{"formula": "AgPd2Zn", "sg": "#123", "case": "initial space group Cmmm", "xc": "HSE06", "density of electronic states g(E) within roughly 0.2 eV on either side of the Fermi level [states/eV per atom]": 0.134, "arithmetic mean of the Voigt and Reuss shear moduli [GPa]": 38.63, "Young's modulus (Voigt–Reuss–Hill average) [GPa]": 105.7, "total-energy difference E − E_Fm-3m [meV per atom]": 12.03, "ν_H": 0.367, "aggregate compressional wave velocity V_P [km s⁻¹]": 4.196}
{"formula": "TaRh5", "sg": "#65", "xc": "r²SCAN+D3(BJ)-ATM", "density of electronic states g(E) within roughly 0.2 eV on either side of the Fermi level [states/eV per atom]": 0.740}
{"formula": "HfMoS3Te", "sg": "#156", "xc": "r²SCAN+rVV10", "density of electronic states g(E) within roughly 0.2 eV on either side of the Fermi level [states/eV per atom]": 0.383}
{"formula": "MoNi7", "sg": "#187", "xc": "WC", "density of electronic states g(E) within roughly 0.2 eV on either side of the Fermi level [states/eV per atom]": 1.169}